[r2SCAN meta-GGA] substitutional Ga on an Si site near the amorphous SiO2/amorphous InGaZnO4 interface, d = 5.7 Å from interface 2 into a-SiO2, local coordination 4 × O (remark: one site in one model; involves a charge at which the stack's own anions bond to each other; the same calculation in HSE06 missed its lab check): trap energy ET − EV for the +1/-1 transition, with respect to the a-InGaZnO4 valence band = 0.27 eV
[HSE06 hybrid DFT] oxygen interstitial close to the amorphous Al2O3/amorphous InGaZnO4 interface, 4.4 Å from interface 1 in a-InGaZnO4, bonded to 2 O for q = +2 and to 2 Ga + 1 Zn for q = -2 (remark: one site in one model; a metastable level; includes a wider rearrangement of the stack; its depth differs with its charge; this method missed its lab check): trap energy ET − EV for the +2/+1 transition, with respect to the a-InGaZnO4 valence band = 1.05 eV, (+2/+1) charge transition level below the CBM of amorphous InGaZnO4 = 1.57 eV, trap energy ET − EV for the +2/+1 transition, with respect to the a-Al2O3 valence band = 0.64 eV, (+2/+1) charge transition level below the CBM of amorphous Al2O3 = 4.80 eV
[TASK] defect complex of W_Ga and H near the interface of amorphous HfO2 on amorphous InGaZnO4, z = 1.4 Å into amorphous InGaZnO4, with z = 0 at interface 1 (remark: one site in one model; one charge is only metastable; the glass itself may hold the carrier; not checked against measurements): trap energy ET − EV for the +1/0 transition, with respect to the a-InGaZnO4 valence band = 3.07 eV